First-principles data

According to transition-state theory on rev-vdW-DF2//r2SCAN+rVV10, trimethylaluminium adsorbed on a full inhibitor layer of acetic acid (bound by AcOH → C2H3O2* + ½ H2; 6.7 per nm²) on bare Cu(111) (1.48 nm² cell, gas at 10 Pa) (remark: not checked against measurements; with estimated vibrations) has a base-10 logarithm of the equilibrium fractional coverage of the intact adsorbate at 250 °C, without reactions of -9.4.

According to transition-state theory on rev-vdW-DF2//r2SCAN+rVV10, (1-ethyl-1,4-cyclohexadiene)(ethylbenzene)ruthenium adsorbed on bare Mo(110) (1.12 nm² cell, gas at 10 Pa) (remark: this method missed its lab check on desorption; crowded by its periodic images; the adsorbed molecule has a nearly broken bond) has a base-10 logarithm of the equilibrium fractional coverage of the intact adsorbate at 250 °C, without reactions of 0.0.

According to transition-state theory on rev-vdW-DF2//r2SCAN+rVV10, trimethoxy(phenyl)silane adsorbed on methylated a-SiO₂ slab modeling SiOCH, bearing 2.8 Si-CH₃ groups and 1.4 OH groups per nm² (1.45 nm² surface unit cell, gas-phase pressure of 10 Pa) (remark: not checked against measurements; one patch of a glass that a learned potential made; the slab may have a lower form) has a base-10 logarithm of the equilibrium fractional coverage of the intact adsorbate at 250 °C, without reactions of -6.5.

According to transition-state theory on ωB97M-V//r2SCAN+rVV10, bis(2,4-dimethylpentadienyl)ruthenium adsorbed on a full inhibitor layer of acetic acid (bound by AcOH + NH2* → C2H3O2* + NH3; 4.3 per nm²) on amorphous Si₃N₄ film surface with NH₂ and NH site densities of 4.3 and 4.3 nm⁻², respectively (1.16 nm² surface unit cell, gas-phase pressure of 10 Pa) (remark: not checked against measurements; one patch of a glass that a learned potential made; the slab has a lower form; with estimated vibrations) has a base-10 logarithm of the equilibrium fractional coverage of the intact adsorbate at 250 °C, without reactions of -6.7.

At the transition-state theory on optB88-vdW//r2SCAN+rVV10 level, bis(2,4-dimethylpentadienyl)ruthenium adsorbed on a full inhibitor layer of acetic acid (bound by AcOH → C2H3O2* + ½ H2; 7.6 per nm²) on pristine Ru(0001) (1.57 nm² surface unit cell, gas-phase pressure of 10 Pa) (remark: not checked against measurements; with estimated vibrations) shows a base-10 logarithm of the equilibrium fractional coverage of the intact adsorbate at 250 °C, without reactions of -9.5.

At the transition-state theory on optB88-vdW//r2SCAN+rVV10 level, HfCl4 adsorbed on a full inhibitor layer of acetylacetone (enol) (bound by Hacac → C5H7O2* + ½ H2; 2.7 per nm²), less one molecule per cell, on bare W(110) (1.48 nm² cell, gas at 10 Pa) (remark: not checked against measurements; with estimated vibrations) shows a base-10 logarithm of the equilibrium fractional coverage of the intact adsorbate at 250 °C, without reactions of 0.0.

At the transition-state theory on rev-vdW-DF2//r2SCAN+rVV10 level, tricarbonyl(trimethylenemethane)ruthenium adsorbed on a full inhibitor layer of HCOOH (bound by HCOOH → CHO2* + ½ H2; 5.6 per nm²), less one molecule per cell, on TiN (100), bare (1.78 nm² surface unit cell, gas-phase pressure of 10 Pa) (remark: not checked against measurements; with estimated vibrations) shows a base-10 logarithm of the equilibrium fractional coverage of the intact adsorbate at 250 °C, without reactions of -7.0.

According to transition-state theory on HSE06-D3(BJ)//r2SCAN+rVV10, MoO2Cl2 adsorbed on a full inhibitor layer of CF3COOH (bound by CF3COOH + OH* → C2O2F3* + H2O; 3.6 per nm²), less one molecule per cell, on amorphous Al2O3 with 7.2 OH per nm² (1.11 nm² cell, gas at 10 Pa) (remark: not checked against measurements; one patch of a glass that a learned potential made; the slab has a lower form; with estimated vibrations) has a base-10 logarithm of the equilibrium fractional coverage of the intact adsorbate at 400 °C, without reactions of -5.5.